Calculated properties

## InGaZnO4 (space group P2/m), substitutional Al impurity at the Zn site neighboring an O vacancy, with its cations ordered, on the O site with 3 In + 1 Zn neighbours at a mean 2.12 Å, net spin 0 μB at charge +3 and 1 μB at charge +2
HISS + one-dimensional multiphonon theory with HSE06 coupling results
remark: one charge is never the lowest (negative U); the pair isn't bound at some charges; from an extrapolated curve; near or past the s-wave limit, so it only shows fast capture; such values missed their lab check badly, and real capture can be far faster
direct multiphonon capture cross-section at 300 K (electron capture at charge +3): 1.9e-11 cm²

## C6H6 adsorbate on W(110)
rev-vdW-DF2 results
shortest bond from adsorbate C to surface W: 2.20 Å
longest C-C bond length within the adsorbate: 1.47 Å

## the reaction 3 MoH2Cp2(g) + 2 Si2Cl6(g) → Mo3Si(s) + 3 SiCl4(g) + 6 CpH(g)
rev-vdW-DF2 results
remark: this method missed its lab check, putting depositions too far uphill
electronic reaction energy: -0.79 eV
reaction free energy with each gas at 1 bar (200 °C): -3.70 eV
reaction free energy with each gas at 1 bar (300 °C): -4.33 eV
reaction free energy with each gas at 1 bar (400 °C): -4.94 eV

## H-covered GaP(001)-2×2, reaction Al(CH3)3(g) + H* → Al(CH3)2* + CH4(g) (exchange with a surface group; the molecule's C atom bonds to the surface group's H atom, and the rest of the molecule stays on the surface) at a surface P atom, one H on each dimer, 1.18 nm² cell
rev-vdW-DF2//r²SCAN+rVV10 results
remark: not checked against measurements
adsorption energy before reaction (negative if bound): -0.92 eV
reaction energy (from the separated reactants to the separated products): -0.87 eV
reaction energy (from the separated reactants to the adsorbed products, before desorption): -1.06 eV
desorption energy of the gaseous product: 0.18 eV

## OH-terminated a-MoO3 (4.1 OH/nm²) as a model for molybdenum native oxide, reaction Ru(EtCp)(NC4H4) → RuC11H13N(H)* (in which the surface's O-H bond parts, with what it took from the surface in brackets; Ru(EtCp)(NC4H4) = (ethylcyclopentadienyl)(pyrrolyl)ruthenium), 1.46 nm² cell, gas at 10 Pa
transition-state theory on r²SCAN+rVV10 results
remark: this method missed its lab check on sticking probabilities; a higher saddle may lie on the way; no saddle was found; one patch of a glass that a learned potential made
log10 of the forward rate per site in s⁻¹, ignoring the reverse reaction (250 °C): 4.2

## In-site W complexed with added H near the boundary between amorphous Al2O3 and the (001) face of bixbyite In2O3, 0.9 Å into the bixbyite In2O3 from interface 1
r²SCAN results
remark: one site in one model; the passivant doesn't stay bonded at the defect; its depth differs with its charge; not checked against measurements
passivation reaction energy (negative if exothermic) exchanging atoms with H2 molecules (Fermi level at mid-gap of bixbyite In2O3): -1.24 eV

## 4H-SiC (space group P63mc), C interstitial, 4H polytype, charge -1, Cs symmetry, local vibrational mode: the 4th highest of 4, in a phonon gap
r²SCAN results
share of the mode's kinetic energy (on a Si 2.04 Å from the defect's C): 0.03
angle of the motion from the c axis (for the defect's C): 89 degrees

## CsCl-type LuCd, r2SCAN structure
r²SCAN + SOC + Boltzmann transport with a constant mean free path results
remark: not checked against measurements
transverse orbital magnetoresistance Δρ/ρ (averaged over three axes, with field times mean free path at 100 T nm): 1.0 %
transverse orbital magnetoresistance Δρ/ρ (averaged over three axes, with field times mean free path at 1000 T nm): 23 %
longitudinal orbital magnetoresistance Δρ/ρ (averaged over three axes, with field times mean free path at 100 T nm): 0.12 %
longitudinal orbital magnetoresistance Δρ/ρ (averaged over three axes, with field times mean free path at 1000 T nm): 3.7 %

## substitutional Sr_Zr defect at the (010) 180° domain wall of Pca2_1 ZrO2, with the tetragonal pattern reversed and the polar layers in register, which is locally Pbca, charge -2, defect at (0, 0, 0) of the non-polar parent's cell, one defect per 54 Å² of wall
r²SCAN on r²SCAN+rVV10 geometries results
remark: not checked against measurements; uncorrected for its images' field, which can attract the wall
binding energy to the wall (positive if they attract): 0.112 eV
size of its energy difference between the two domains: 0.000 eV

## oxygen vacancy (V_O) close to the interface between amorphous SiO2 and amorphous InGaZnO4, 6.4 Å into the amorphous InGaZnO4 from interface 1, at a site bonded to 1 Ga + 1 In + 1 Zn
r²SCAN results
remark: one site in one model; a metastable level in HSE06; the glass itself may hold the carrier; the same calculation in HSE06 missed its lab check
transition level above valence band of amorphous InGaZnO4 (+1/0): 1.31 eV

## adsorbate-free Mo (110) facet, Cl atom (bonded to 3 Mo of the surface; one of 3 alike) of the adsorbed product of the step MoCl3* → MoCl2* + Cl* (earlier: MoCl5 dissociates at its bond to Cl, then the fragment gives Cl to the face), coverage 0.89 per nm²
r²SCAN ΔSCF on r²SCAN+rVV10 geometries results
remark: its lab check passed, but had no case like this; the product may have lower forms
core-level Cl 2p3/2 binding energy (from the Fermi level, calibrated to one measured line): 199.34 eV

## ZnO, substitutional F impurity at the O site, charge +1, no free-carrier scattering, 1e20 defects/cm³, averaged over directions
r²SCAN + T-matrix and Boltzmann transport results
remark: this method missed its lab check on dopants that give free carriers; the defect's scattering is probably a little low
lattice thermal conductivity at 200 K: 63.8 W/(m K)
lattice thermal conductivity at 400 K: 28.9 W/(m K)
lattice thermal conductivity at 600 K: 18.1 W/(m K)

## the aqueous equilibrium [Ir(H2O)6]³⁺ ⇌ [Ir(OH)(H2O)5]²⁺ + H⁺
r²SCAN-D4/SMD//B3LYP-D4 with 12 explicit outer waters results
remark: the same calculation in ωB97M-V/SMD missed its lab check; the method's mean absolute error on like measurements is 2.6 log units
pKa at 25 °C: 0.5

## gaseous GeBr, name: bromogermylidyne radical
B2GP-PLYP-D3(BJ)//ωB97X-D3(BJ) results
remark: not checked against measurements
vertical ionization energy: 7.35 eV
adiabatic ionization energy: 7.26 eV
vertical electron affinity: 1.15 eV
adiabatic electron affinity: 1.32 eV
anion vertical detachment energy: 1.46 eV

## cubic BP, F interstitial, in the growth that favours it most, with chemical potentials relative to the elements of -3.68 eV for F
r²SCAN with HSE06 band edges results
remark: a lower state may be missing; not checked against measurements
formation energy with Fermi level at valence band top (charge +1): 4.22 eV
formation energy with Fermi level at valence band top (charge 0): 5.35 eV
formation energy with Fermi level at valence band top (charge -1): 7.05 eV
formation energy with Fermi level in mid gap: 5.20 eV

## amorphous SiO2 with 4.1 OH per nm², S atom (bonded to O and Si of the surface) of adsorbed atomic S, coverage 0.69 per nm²
PBEsol ΔSCF on r²SCAN+rVV10 geometries results
remark: its lab check passed, but had no case like this; one small patch, and a learned potential made the glass; the surface is metastable, as it has a lower form; a bond of the surface opens
core-level S 2p3/2 binding energy (from the vacuum level of the adsorbate-free surface, calibrated to one measured line): 169.79 eV